| compound | symmetry | case | theory | electron effective mass [m_0] |
|---|---|---|---|---|
| CdInGaGeN$_{4}$ | #82 | - | DFT-HSE06 | 0.15 |
| MgGeF$_{4}$ | #1 | atomically thin sheet, 2-layer-thick film | DFT (LDA) | 1.64 |